Within r2SCAN+rVV10, half-Heusler HfIrBi (F-43m) is found to have a mass density of 14.73 g cm⁻³, a cohesive energy of 6.31 eV per atom and a DOS(E_F) of 0.00 per eV per atom.

NiGaSn (F4̄3m) was studied in r²SCAN, where its mass density equals 7.95 g cm⁻³, its signed distance to the hull of all other phases (positive above) equals 44 meV/atom, its cohesive energy equals 3.82 eV per atom and its DOS(E_F) equals 0.31 per eV per atom.

Ta₂WRu (Fm3̄m) was studied in r²SCAN, where its mass density equals 16.56 g cm⁻³, its signed distance to the hull of all other phases (positive above) equals -17 meV/atom, its cohesive energy equals 7.87 eV per atom and its DOS(E_F) equals 0.25 per eV per atom.

Within r2SCAN+U, Mn₂GaO₂(BO₃) (Pbam) is found to have a mass density of 4.90 g cm⁻³.

Ba₃PbCl₈ (Pm) was studied in r²SCAN, where its mass density equals 4.31 g cm⁻³, its signed distance to the hull of all other phases (positive above) equals 8 meV/atom and its cohesive energy equals 4.14 eV per atom.

BaGa2Te2Se2 (Cccm) was studied in r2SCAN+rVV10, where its mass density equals 5.09 g cm⁻³, its signed distance to the hull of all other phases (positive above) equals 19 meV/atom and its cohesive energy equals 3.76 eV per atom.

Na2O (Fm-3m) was studied in r²SCAN, where its mass density equals 2.48 g cm⁻³ and its cohesive energy equals 3.02 eV per atom. As measured, Na2O (Fm-3m) has a density of 2.36 g/cm³ and a cohesive energy of 210.8 kcal/mol (antifluorite).

Within r²SCAN, V₄AlC₃ MAX phase is found to have a mass density of 5.33 g cm⁻³, a signed distance to the hull of all other phases (positive above) of 13 meV/atom, a cohesive energy of 6.25 eV per atom and a DOS(E_F) of 0.39 per eV per atom. When it is measured, the density is 5.16 g/cm³ (theoretical density from lattice parameters).

Within r2SCAN+U, Bi₄Ti₃O₁₂ (Cc) is found to have a mass density of 7.95 g cm⁻³ and a signed distance to the hull of all other phases (positive above) of -13 meV/atom. When Bi4Ti3O12 (phase not stated) is measured, the density is 7.85 g/cm³ (298 K, orthorhombic crystals).

Within r²SCAN, MAX-phase V₂GaN is found to have a mass density of 6.61 g cm⁻³, a cohesive energy of 5.11 eV per atom and a DOS(E_F) of 0.68 per eV per atom.

Ti₁₀Al₃Sb₃ (Fmm2) was studied in r²SCAN, where its mass density equals 5.47 g cm⁻³, its signed distance to the hull of all other phases (positive above) equals 12 meV/atom, its cohesive energy equals 4.58 eV per atom and its DOS(E_F) equals 0.65 per eV per atom.

Within r²SCAN, Bi6O8S (R-3) is found to have a mass density of 8.37 g cm⁻³, a signed distance to the hull of all other phases (positive above) of 26 meV/atom and a cohesive energy of 3.80 eV per atom.

Within r²SCAN, Ba₂CuS₃ (Cmc2₁) is found to have a mass density of 4.53 g cm⁻³, a signed distance to the hull of all other phases (positive above) of 79 meV/atom and a DOS(E_F) of 0.49 per eV per atom.

Within r2SCAN+rVV10, B1 BaSe is found to have a mass density of 4.98 g cm⁻³ and a cohesive energy of 4.86 eV per atom. As measured, it has a density of 5.02 g/cm³ (B1) and a cohesive energy of 186 kcal/mol (six-coordinate structure).

Within r²SCAN, Mg₂MnFe₃ (R3̄m) is found to have a mass density of 5.05 g cm⁻³, a signed distance to the hull of all other phases (positive above) of 173 meV/atom, a cohesive energy of 3.27 eV per atom and a DOS(E_F) of 0.78 per eV per atom.

Within r²SCAN, BiMoO₄ (Pna2₁) is found to have a mass density of 7.58 g cm⁻³, a signed distance to the hull of all other phases (positive above) of 53 meV/atom and a cohesive energy of 5.00 eV per atom.

Within rev-vdW-DF2, LaPdSb₂ (P4/nmm) is found to have a mass density of 7.95 g cm⁻³, a signed distance to the hull of all other phases (positive above) of -13 meV/atom and a DOS(E_F) of 0.76 per eV per atom.

Y₂MnRu₃ (P6₃/mmc) was studied in r²SCAN, where its mass density equals 8.31 g cm⁻³, its signed distance to the hull of all other phases (positive above) equals -2 meV/atom, its cohesive energy equals 5.37 eV per atom and its DOS(E_F) equals 0.77 per eV per atom.

FeNiAs (Pm) was studied in r²SCAN, where its mass density equals 8.16 g cm⁻³, its signed distance to the hull of all other phases (positive above) equals 73 meV/atom and its DOS(E_F) equals 0.29 per eV per atom.

BaMgF4 (Cmcm) was studied in r2SCAN+rVV10, where its mass density equals 4.73 g cm⁻³, its signed distance to the hull of all other phases (positive above) equals 13 meV/atom and its cohesive energy equals 5.32 eV per atom. When BaMgF4 (Cmc21) is measured, the density is 4.5 g/cm³.

Within r2SCAN+rVV10, V2Te3 (R-3c) is found to have a mass density of 6.50 g cm⁻³, a signed distance to the hull of all other phases (positive above) of 29 meV/atom, a cohesive energy of 4.03 eV per atom and a DOS(E_F) of 0.72 per eV per atom.

zinc-blende AlAs was studied in r²SCAN, where its mass density equals 3.70 g cm⁻³ and its cohesive energy equals 3.86 eV per atom. Experimentally, AlAs (F-43m) has a density of 3.74 g/cm³ (zincblende, 300 K) and a cohesive energy of 178 kcal/mol, or 3.86 eV per atom.

SrAu3Ga2 (Pnma) (no spin) was studied in r²SCAN, where its mass density equals 10.71 g cm⁻³, its cohesive energy equals 3.52 eV per atom and its DOS(E_F) equals 0.386 per eV per atom.

Co₃Ga₂B₂ (Cmmm) was studied in r²SCAN, where its mass density equals 8.17 g cm⁻³, its signed distance to the hull of all other phases (positive above) equals 131 meV/atom, its cohesive energy equals 4.73 eV per atom and its DOS(E_F) equals 0.32 per eV per atom.